Calculated properties

Ag₂CdSnTeS₂Se (space group Cm) by DFT-PBEsol -> reflectance at 589 nm 26.25 %, refractive index at 589 nm 2.828, extinction coefficient at 589 nm 0.829, refractive index at 193 nm 1.830, extinction coefficient at 193 nm 2.048